Computed values

## amorphous In-Ga-Zn oxide (In:Ga:Zn = 3:2:1), O atom (bonded to 3 In and 1 Zn; 2.45 Å from the defect) at an O vacancy holding one H (charge -1; as H on metal; the missing O was bonded to 1 In, 1 Ga and 2 Zn; nearest metals Ga at 1.8 Å, Zn at 1.8 Å, In at 2.4 Å, Zn at 2.4 Å and Ga at 2.6 Å)
LAK on r²SCAN geometries results
remark: such values missed their lab check; a learned potential made the glass; it may ionize in a larger cell; metals trap two of the electrons, and in HSE06 such forms are almost never as stable as charge +1
¹⁷O NMR quadrupolar coupling parameter C_Q: -2.57 MHz

## Ga2O3 in the amorphous state, O atom (bonded to 3 Ga; 3.32 Å from the defect) at an O vacancy holding two H (charge 0; as two H on metals; the missing O was bonded to 3 Ga; nearest metals Ga at 1.8 Å, Ga at 1.9 Å, Ga at 2.0 Å, Ga at 2.8 Å and Ga at 3.2 Å)
LAK on r²SCAN geometries results
remark: such values missed their lab check; a learned potential made the glass
¹⁷O NMR quadrupolar coupling parameter C_Q: 4.98 MHz

## In-Zn-O in the amorphous phase (In:Zn at. ratio 2:1), O atom (bonded to 4 In; 3.96 Å from the defect) at an O vacancy (charge 0; the missing O was bonded to 3 In; nearest metals In at 1.6 Å, In at 2.0 Å, In at 2.4 Å, Zn at 3.1 Å and In at 3.5 Å)
LAK on r²SCAN geometries results
remark: such values missed their lab check; a learned potential made the glass
¹⁷O NMR quadrupolar coupling parameter C_Q: -2.33 MHz

## In2O3 in the amorphous state, O atom (bonded to 4 In; 2.60 Å from the defect) at an O vacancy holding two H (charge +2; as one H on metal and a hydroxyl; the missing O was bonded to 4 In; nearest metals In at 2.1 Å, In at 2.1 Å, In at 2.4 Å, In at 2.6 Å and In at 3.5 Å)
HSE06 on r²SCAN geometries results
remark: such values missed their lab check; a learned potential made the glass
¹⁷O NMR quadrupolar coupling parameter C_Q: 2.35 MHz

## amorphous In-Ga-Zn oxide (In:Ga:Zn = 1:4:1), O atom (bonded to 2 In, 1 Ga and 1 Zn at 1.87 to 2.34 Å), defect-free, quenched sample 6
r2SCAN results
remark: such values missed their lab check; a learned potential made the glass; the sign means little, as η is near 1
¹⁷O NMR quadrupolar coupling parameter C_Q: 2.62 MHz
EFG asymmetry parameter η: 0.90

## In-Ga-O in the amorphous phase (In:Ga at. ratio 3:1), O atom (bonded to 3 In and 1 Ga; 3.88 Å from the defect) at interstitial H (charge -1; as a hydroxyl; nearest metals Ga at 2.4 Å, In at 2.4 Å, In at 2.5 Å, In at 2.7 Å and In at 3.5 Å)
HSE06 on r²SCAN geometries results
remark: such values missed their lab check; a learned potential made the glass; metals trap two of the electrons, and in HSE06 such forms are almost never as stable as charge +1; includes a lasting rearrangement of the glass
¹⁷O NMR quadrupolar coupling parameter C_Q: -2.81 MHz

## amorphous InGaZnO4, O atom (bonded to 2 In, 1 Ga and 1 Zn; 3.05 Å from the defect) at an O vacancy holding one H (charge -1; as H on metal; the missing O was bonded to 2 Ga and 1 Zn; nearest metals Ga at 1.5 Å, Ga at 1.5 Å, Zn at 2.0 Å, Zn at 3.8 Å and In at 3.8 Å)
r2SCAN results
remark: such values missed their lab check; a learned potential made the glass; metals trap two of the electrons, and in HSE06 such forms are almost never as stable as charge +1
¹⁷O NMR quadrupolar coupling parameter C_Q: 2.59 MHz
EFG asymmetry parameter η: 0.83

## Ga-Zn-O in the amorphous phase (Ga:Zn at. ratio 2:1), O atom (bonded to 2 Ga and 2 Zn; 2.71 Å from the defect) at interstitial H (charge -1; as H on metal; nearest metals Ga at 1.6 Å, Zn at 2.5 Å, Zn at 3.0 Å, Zn at 3.1 Å and Zn at 3.2 Å)
LAK on r²SCAN geometries results
remark: such values missed their lab check; a learned potential made the glass; usually not the lowest form at this charge
¹⁷O NMR quadrupolar coupling parameter C_Q: 2.48 MHz

## amorphous In-Ga oxide (In:Ga = 1:2), O atom (bonded to 1 In and 2 Ga at 1.85 to 2.16 Å), defect-free, quenched sample 5
HSE06 on r²SCAN geometries results
remark: such values missed their lab check; a learned potential made the glass
¹⁷O NMR quadrupolar coupling parameter C_Q: 5.75 MHz

## In-Zn-O in the amorphous phase (In:Zn at. ratio 1:3), O atom (bonded to 1 In and 2 Zn; to 1 In and 3 Zn without the defect; 2.00 Å from the defect) at interstitial H (charge +1; as a hydroxyl; nearest metals Zn at 2.3 Å, Zn at 2.4 Å, Zn at 2.5 Å, Zn at 2.8 Å and In at 3.3 Å)
r2SCAN results
remark: such values missed their lab check; a learned potential made the glass; includes a lasting rearrangement of the glass
¹⁷O NMR quadrupolar coupling parameter C_Q: 3.87 MHz
EFG asymmetry parameter η: 0.53

## Ga-Zn-O in the amorphous phase (Ga:Zn at. ratio 1:5), O atom (bonded to 4 Zn; 4.00 Å from the defect) at interstitial H (charge +1; as a hydroxyl; nearest metals Zn at 2.4 Å, Zn at 2.6 Å, Zn at 3.1 Å, Ga at 3.1 Å and Zn at 3.1 Å)
r2SCAN results
remark: such values missed their lab check; a learned potential made the glass
¹⁷O NMR quadrupolar coupling parameter C_Q: 2.02 MHz
EFG asymmetry parameter η: 0.69

## amorphous InGaZnO_x (In/Ga/Zn molar ratio 5/1/6), O atom (bonded to 2 In and 2 Zn; 2.47 Å from the defect) at an O vacancy with one H 2.0 Å away (charge -1; as H on metal; the missing O was bonded to 1 In, 1 Ga and 1 Zn; the metals nearest to the vacant site are Zn at 1.6 Å, Ga at 1.7 Å, In at 2.3 Å, Zn at 3.4 Å and In at 3.4 Å)
r2SCAN results
remark: such values missed their lab check; a learned potential made the glass; it may ionize in a larger cell; metals trap two of the electrons, and in HSE06 such forms are almost never as stable as charge +1
¹⁷O NMR quadrupolar coupling parameter C_Q: 4.05 MHz
EFG asymmetry parameter η: 0.23

## amorphous InGaZnO_x (In/Ga/Zn molar ratio 2/3/1), O atom (bonded to 1 In and 2 Ga; 2.21 Å from the defect) at an O vacancy (charge +2; the missing O was bonded to 1 In and 2 Ga; nearest metals Ga at 1.9 Å, Ga at 2.3 Å, In at 2.5 Å, In at 3.0 Å and Ga at 3.2 Å)
HSE06 on r²SCAN geometries results
remark: such values missed their lab check; a learned potential made the glass
¹⁷O NMR quadrupolar coupling parameter C_Q: 5.70 MHz

## In-Zn-O in the amorphous phase (In:Zn at. ratio 5:1), O atom (bonded to 2 In and 1 Zn; 2.85 Å from the defect) at an O vacancy (charge +2; the missing O was bonded to 4 In; nearest metals In at 2.0 Å, In at 2.5 Å, In at 2.9 Å, In at 3.0 Å and Zn at 3.2 Å)
HSE06 on r²SCAN geometries results
remark: such values missed their lab check; a learned potential made the glass; includes a lasting rearrangement of the glass
¹⁷O NMR quadrupolar coupling parameter C_Q: 5.38 MHz

## amorphous InGaZnO_x (In/Ga/Zn molar ratio 1/1/2), O atom (bonded to 2 In and 2 Zn; 3.96 Å from the defect) at an O vacancy (charge +2; the missing O was bonded to 1 Ga and 2 Zn; nearest metals Zn at 2.4 Å, Zn at 2.5 Å, Ga at 3.0 Å, Zn at 3.1 Å and Ga at 3.3 Å)
LAK on r²SCAN geometries results
remark: such values missed their lab check; a learned potential made the glass
¹⁷O NMR quadrupolar coupling parameter C_Q: -2.86 MHz

## Ga-Zn-O in the amorphous phase (Ga:Zn at. ratio 5:1), O atom (bonded to 3 Ga; 3.56 Å from the defect) at an O vacancy (charge 0; the missing O was bonded to 3 Ga; nearest metals Ga at 1.3 Å, Ga at 1.4 Å, Ga at 3.0 Å, Ga at 3.2 Å and Ga at 3.5 Å)
HSE06 on r²SCAN geometries results
remark: such values missed their lab check; a learned potential made the glass; includes a lasting rearrangement of the glass
¹⁷O NMR quadrupolar coupling parameter C_Q: 5.18 MHz

## In-Zn-O in the amorphous phase (In:Zn at. ratio 1:5), O atom (bonded to 2 In and 2 Zn; 3.29 Å from the defect) at an O vacancy holding one H (charge +1; as H on metal; the missing O was bonded to 2 In and 2 Zn; nearest metals Zn at 1.9 Å, In at 2.2 Å, In at 2.4 Å, Zn at 2.7 Å and Zn at 3.6 Å)
HSE06 on r²SCAN geometries results
remark: such values missed their lab check; a learned potential made the glass
¹⁷O NMR quadrupolar coupling parameter C_Q: 4.42 MHz

## amorphous In-Ga-Zn oxide (In:Ga:Zn = 1:2:1), O atom (bonded to 2 In, 1 Ga and 1 Zn; 2.66 Å from the defect) at an O vacancy (charge +2; the missing O was bonded to 1 In and 2 Zn; nearest metals Zn at 2.0 Å, In at 2.0 Å, Zn at 2.1 Å, Ga at 3.5 Å and In at 3.7 Å)
LAK on r²SCAN geometries results
remark: such values missed their lab check; a learned potential made the glass; includes a lasting rearrangement of the glass
¹⁷O NMR quadrupolar coupling parameter C_Q: 2.32 MHz

## amorphous Ga-Zn oxide (Ga:Zn = 1:1), O atom (bonded to 1 Ga and 2 Zn; 3.24 Å from the defect) at an O vacancy (charge +2; the missing O was bonded to 2 Ga and 1 Zn; nearest metals Ga at 2.0 Å, Ga at 2.1 Å, Zn at 2.1 Å, Ga at 2.2 Å and Ga at 3.2 Å)
HSE06 on r²SCAN geometries results
remark: such values missed their lab check; a learned potential made the glass; includes a lasting rearrangement of the glass
¹⁷O NMR quadrupolar coupling parameter C_Q: 6.01 MHz

## In-Ga-O in the amorphous phase (In:Ga at. ratio 1:1), O atom (neighbours Ga at 1.82 Å (which has 4 O), Ga at 1.89 Å (4 O), In at 2.18 Å (6 O); 3.84 Å from the defect) at an O vacancy holding one H (charge +1; as H on metal; the missing O was bonded to 1 In and 2 Ga; nearest metals Ga at 1.6 Å, In at 2.2 Å, Ga at 2.8 Å, In at 3.4 Å and Ga at 3.6 Å)
HSE06 on r²SCAN geometries results
remark: such values missed their lab check; a learned potential made the glass; includes a lasting rearrangement of the glass
¹⁷O NMR quadrupolar coupling parameter C_Q: 3.90 MHz
EFG asymmetry parameter η: 0.57

## amorphous In-Ga-Zn oxide (In:Ga:Zn = 4:1:1), O atom (bonded to 2 In and 1 Ga; 2.96 Å from the defect) at an O vacancy holding one H (charge +1; as H on metal; the missing O was bonded to 3 In and 1 Zn; nearest metals In at 2.2 Å, In at 2.3 Å, Zn at 2.5 Å, In at 2.6 Å and Ga at 3.3 Å)
r2SCAN results
remark: such values missed their lab check; a learned potential made the glass
¹⁷O NMR quadrupolar coupling parameter C_Q: 3.75 MHz
EFG asymmetry parameter η: 0.38

## amorphous InGaZnO_x (In/Ga/Zn molar ratio 3/1/1), O atom (bonded to 2 In, 1 Ga and 1 Zn; to 2 In and 1 Zn without the defect; 1.64 Å from the defect) at an O vacancy with one H 3.9 Å away (charge -1; as H on metal; the missing O was bonded to 2 In and 1 Zn; the metals nearest to the vacant site are Ga at 1.1 Å, Zn at 1.8 Å, Zn at 2.0 Å, In at 3.3 Å and Zn at 3.4 Å)
LAK on r²SCAN geometries results
remark: such values missed their lab check; a learned potential made the glass; it may ionize in a larger cell; metals trap two of the electrons, and in HSE06 such forms are almost never as stable as charge +1
¹⁷O NMR quadrupolar coupling parameter C_Q: -2.63 MHz

## amorphous Ga-Zn oxide (Ga:Zn = 1:2), O atom (bonded to 1 Ga and 2 Zn; 3.13 Å from the defect) at interstitial H (charge -1; as a hydroxyl; nearest metals Ga at 2.4 Å, Zn at 2.4 Å, Zn at 2.5 Å, Zn at 2.6 Å and Zn at 2.7 Å)
LAK on r²SCAN geometries results
remark: such values missed their lab check; a learned potential made the glass; metals trap two of the electrons, and in HSE06 such forms are almost never as stable as charge +1
¹⁷O NMR quadrupolar coupling parameter C_Q: 4.57 MHz

## In-Ga-O in the amorphous phase (In:Ga at. ratio 2:1), O atom (bonded to 2 In and 2 Ga; 3.65 Å from the defect) at an O vacancy (charge 0; the missing O was bonded to 2 In and 1 Ga; nearest metals Ga at 1.6 Å, In at 2.0 Å, In at 2.6 Å, In at 3.1 Å and In at 3.4 Å)
HSE06 on r²SCAN geometries results
remark: such values missed their lab check; a learned potential made the glass
¹⁷O NMR quadrupolar coupling parameter C_Q: -2.31 MHz

## amorphous InGaZnO_x (In/Ga/Zn molar ratio 2/1/1), O atom (bonded to 3 In, 1 Ga and 1 Zn at 1.90 to 2.60 Å), defect-free, quenched sample 8
HSE06 on r²SCAN geometries results
remark: such values missed their lab check; a learned potential made the glass; the sign means little, as η is near 1
¹⁷O NMR quadrupolar coupling parameter C_Q: 1.65 MHz

## amorphous In-Ga oxide (In:Ga = 1:5), O atom (bonded to 1 In and 2 Ga at 1.81 to 2.14 Å), defect-free, quenched sample 3
HSE06 on r²SCAN geometries results
remark: such values missed their lab check; a learned potential made the glass
¹⁷O NMR quadrupolar coupling parameter C_Q: 5.00 MHz

## amorphous InGaZnO_x (In/Ga/Zn molar ratio 1/3/2), O atom (bonded to 2 Ga and 1 Zn at 1.83 to 2.03 Å), defect-free, quenched sample 6
HSE06 on r²SCAN geometries results
remark: such values missed their lab check; a learned potential made the glass
¹⁷O NMR quadrupolar coupling parameter C_Q: 5.62 MHz

## amorphous In-Ga-Zn oxide (In:Ga:Zn = 2:1:2), O atom (bonded to 1 In and 2 Zn; 3.06 Å from the defect) at an O vacancy (charge +2; the missing O was bonded to 2 In and 1 Zn; nearest metals In at 2.3 Å, Zn at 2.6 Å, Zn at 2.8 Å, In at 2.9 Å and Zn at 3.2 Å)
LAK on r²SCAN geometries results
remark: such values missed their lab check; a learned potential made the glass
¹⁷O NMR quadrupolar coupling parameter C_Q: 4.83 MHz

## amorphous InGaZnO_x (In/Ga/Zn molar ratio 2/1/3), O atom (bonded to 2 In and 2 Zn; 2.68 Å from the defect) at an O vacancy holding two H (charge 0; as two H on metals; the missing O was bonded to 1 Ga and 3 Zn; nearest metals Zn at 1.9 Å, Zn at 2.0 Å, Zn at 2.5 Å, Ga at 3.2 Å and Zn at 3.3 Å)
HSE06 on r²SCAN geometries results
remark: such values missed their lab check; a learned potential made the glass
¹⁷O NMR quadrupolar coupling parameter C_Q: 3.30 MHz

## amorphous InGaZnO_x (In/Ga/Zn molar ratio 5/1/3), O atom (neighbours Ga at 1.88 Å (which has 5 O), Zn at 1.94 Å (5 O), Zn at 2.03 Å (4 O), In at 2.31 Å (6 O); 2.54 Å from the defect) at interstitial H (charge -1; as H on metal; nearest metals Zn at 1.7 Å, Zn at 1.9 Å, In at 2.3 Å, Ga at 2.4 Å and Zn at 3.1 Å)
LAK on r²SCAN geometries results
remark: such values missed their lab check; a learned potential made the glass; usually not the lowest form at this charge
¹⁷O NMR quadrupolar coupling parameter C_Q: 1.58 MHz
EFG asymmetry parameter η: 0.48

## amorphous InGaZnO_x (In/Ga/Zn molar ratio 1/3/6), O atom (of a hydroxyl; neighbours Zn at 1.97 Å (which has 4 O), Zn at 2.07 Å (4 O), In at 2.34 Å (6 O); H at 0.993 Å; 0.99 Å from the defect) at interstitial H (charge +1; as a hydroxyl; nearest metals Zn at 2.3 Å, Zn at 2.4 Å, Zn at 2.5 Å, Zn at 2.6 Å and In at 2.8 Å)
HSE06 on r²SCAN geometries results
remark: such values missed their lab check; a learned potential made the glass; includes a lasting rearrangement of the glass
¹⁷O NMR quadrupolar coupling parameter C_Q: -4.16 MHz
EFG asymmetry parameter η: 0.35